formula & system & functional & remark & energy of the initial state relative to the neutral site alone and H2 in the gas [eV] & energy of the transition state relative to the neutral site alone and H2 in the gas [eV] & energy of the final state relative to the neutral site alone and H2 in the gas [eV] \\
\hline
near-interfacial V_O in model 2 of an amorphous HfO2/SiO2 bilayer, both layers amorphous & 5.3 Å into the amorphous SiO2 from interface 1, total charge 0, reaction: Si-Si + H2 → Si-H + H-Si & r²SCAN & one path at one site in one model; not checked against measurements & 0.05 & 1.85 & -1.12 \\
regular Si–N bond near the nitrided SiO2/Si(110) interface & 0.2 Å into the amorphous SiO2 from interface 1, total charge 0, reaction: Si-N + H2 → Si-H + H-N & r²SCAN & one path at one site in one model; may include a change elsewhere in the stack; not checked against measurements & 1.13 & 2.15 & 0.33 \\